Calculated properties

crystal & symmetry & case & theory & result \\
\hline
GaMg$_2$PN$_4$ & Pmn2$_1$ & (110) facet, Ga termination above N & r2SCAN meta-GGA & outer atoms move out from slab middle (Ga) -0.34 Å \\
MoEuO$_4$F & P2$_1$/c & (100) facet, O termination above a half-occupied layer of O, Mo, O and O, from the bulk band edges & HSE06 hybrid DFT & ionization potential 10.2 eV \\